Simulation summary

We ran HSE06 hybrid DFT on Ga replacing In complexed with Ga replacing In in bixbyite In₂O₃ (space group Ia-3, no. 206) (charge +1, spin 1/2, on the In site with 6 O at a mean 2.18 Å and the In site with 6 O at a mean 2.19 Å, about C1 symmetry, nucleus: In with 6 O at 2.13 to 2.27 Å, 4.78 Å from the atom with the most spin) (remark: the sign means little, as η is near 1) and found that its e²Qq/h of ¹¹⁵In is 101 MHz and its asymmetry parameter of the electric-field-gradient (EFG) tensor is 0.93.

We ran r²SCAN on HSE06 geometries on W replacing Ga in InGaZnO₄ (space group P2/m, no. 10) (Ga and Zn ordered in rows, charge +2, spin 1/2, about Cs symmetry, nucleus: In with 6 O at 2.12 to 2.29 Å, 3.69 Å from the atom with the most spin, mean of 2 alike) (remark: sensitive to the k-mesh; the sign means little, as η is near 1) and found that its e²Qq/h of ¹¹⁵In is 163 MHz.